According to PBE+U, NaLiCrO3 (space group P1) has a net magnetic moment μ of 0.3 μB/atom.

According to r²SCAN, Pd3Pt3Fe2 (space group P-4m2) has a net magnetic moment μ of 1.2 μB/atom.

At the GGA-PBE level, CrZnTe2 (space group Pmmm) (remark: not the ground state) shows a net magnetic moment μ of 0.0 μB/atom.

According to LDA (VWN), Sr2TiRuO6 (space group P4/mmm) (remark: doubtful) has a net magnetic moment μ of 0.0 μB/atom.

According to GGA-PBEsol, NbFePb2O6 (space group Pmm2) (ferromagnetically ordered) has a net magnetic moment μ of 0.3 μB/atom.

According to GGA-PBEsol, CoSi (space group Pnma) has a net magnetic moment μ of 0.1 μB/atom.

According to GGA-PBEsol, MnZnO2 (space group P3m1) (remark: not the ground state) has a net magnetic moment μ of 1.2 μB/atom.

According to GGA-PBEsol, Ni2Pt3Fe (space group Pmmm) has a net magnetic moment μ of 0.9 μB/atom.